{"formula": "anatase-type IrO2 (001)", "case": "d_slab = 12.1 Å", "xc": "GGA-PBEsol", "vacuum work function [eV]": 5.02}
{"formula": "VMoH", "sg": "Cm", "case": "(010) surface, 6.3 Å film", "xc": "AM05", "vacuum work function [eV]": 3.54}
{"formula": "AgTiGe", "case": "film, in (10-10) orientation,, film thickness ~12 Å, plane indexed on the ordered lattice, Zn replacing the outermost Ag atoms", "xc": "GGA-PBEsol", "vacuum work function [eV]": 4.13}
{"formula": "ε-FeSi (001)", "sg": "P2_13, No. 198", "case": "d_slab = 11.2 Å", "xc": "MS2", "remark": "doubtful", "vacuum work function [eV]": 4.54}
{"formula": "HfTiGe2", "sg": "Amm2", "case": "(010) surface, 7.6 Å film", "xc": "r2SCAN+rVV10", "vacuum work function [eV]": 3.94}
{"formula": "Zr2TiN3", "sg": "Immm", "case": "(001) surface, 18.9 Å film", "xc": "GGA-PBEsol", "vacuum work function [eV]": 2.97}
{"formula": "AuAg3 (0001)", "sg": "P6_3/mmc, No. 194", "case": "d_slab = 7.2 Å", "xc": "PW91", "vacuum work function [eV]": 4.71}
{"formula": "AgCuZn2 (110)", "sg": "P4/mmm, No. 123", "case": "d_slab = 8.5 Å", "xc": "LDA", "vacuum work function [eV]": 4.91}
{"formula": "Cd2Mn3Te5 (11-20)", "sg": "R3m, No. 160", "case": "d_slab = 9.0 Å", "xc": "GGA-PBEsol", "remark": "not the ground state", "vacuum work function [eV]": 4.56}
{"formula": "GeGaSbTe4", "case": "Al substituting for Ge in a sheet, 1 in 4", "xc": "GGA-PBEsol", "remark": "doubtful", "vacuum work function [eV]": 4.95}
{"formula": "MgSn3O4", "sg": "Cm, No. 8", "case": "two-dimensional crystal, 2 monolayers", "xc": "r2SCAN+D3(BJ)-ATM", "remark": "doubtful", "vacuum work function [eV]": 2.85}
{"formula": "rock-salt YSb", "sg": "Fm-3m", "case": "(001) surface, 15.3 Å film", "xc": "GGA-PBE", "vacuum work function [eV]": 4.15}
{"formula": "GeTiO3", "case": "point defect Al_Ge in a sheet, on 1 of 6 sublattice sites", "xc": "SCAN", "remark": "doubtful", "vacuum work function [eV]": 4.49}
{"formula": "AlSb (100)", "sg": "I-4m2, No. 119", "case": "d_slab = 16.3 Å", "experimental value": "AlSb (zincblende, F-43m): work function 4.86 eV", "xc": "rev-vdW-DF2", "vacuum work function [eV]": 4.24}
{"formula": "YPb3 (111)", "sg": "Pm-3m, No. 221", "case": "d_slab = 11.3 Å", "xc": "r²SCAN", "vacuum work function [eV]": 3.72}
{"formula": "Nb2BP (11-20)", "sg": "P6_3/mmc, No. 194", "case": "d_slab = 6.7 Å", "xc": "GGA-PBE", "vacuum work function [eV]": 4.16}
{"formula": "Hf2CN (11-20)", "sg": "R-3m, No. 166", "case": "d_slab = 8.0 Å", "xc": "r²SCAN", "vacuum work function [eV]": 3.15}
{"formula": "HfPdSi", "sg": "Pnma", "case": "(010) surface, 3.9 Å film", "xc": "GGA-PBEsol", "vacuum work function [eV]": 4.44}
{"formula": "PdPtSTe", "sg": "R3m, No. 160", "case": "two-dimensional crystal, 2 monolayers", "xc": "rev-vdW-DF2", "remark": "doubtful", "vacuum work function [eV]": 5.77}
{"formula": "TiTaSi4 (110)", "sg": "C2/m, No. 12", "case": "d_slab = 3.4 Å", "xc": "GGA-PBE", "vacuum work function [eV]": 3.91}
{"formula": "RuIrGe2 (010)", "sg": "Pmn2_1, No. 31", "case": "d_slab = 17.6 Å", "xc": "GGA-PBEsol", "vacuum work function [eV]": 4.80}
{"formula": "epsilon-Ag3Sn (100)", "sg": "Pmmn, No. 59", "case": "d_slab = 9.6 Å", "xc": "GGA-PBE", "vacuum work function [eV]": 4.32}
{"formula": "orthorhombic CoTe2 (001)", "sg": "Pnnm, No. 58", "case": "d_slab = 9.8 Å", "xc": "GGA-PBE", "vacuum work function [eV]": 4.68}
{"formula": "OsPtO4 (010)", "sg": "Cmmm, No. 65", "case": "d_slab = 6.4 Å", "xc": "RPBE", "vacuum work function [eV]": 6.39}